Crystal  Symmetry  System  Method  Density of states within about 0.4 eV of the Fermi level [states/eV per atom]
ScSnO₂  R3̄m  neutral scandium vacancy (V_Sc), 28-atom cell  DFT (r2SCAN)  0.153
Nb₃Te₅Se  Cm  -  vdW-DF3-opt2  0.789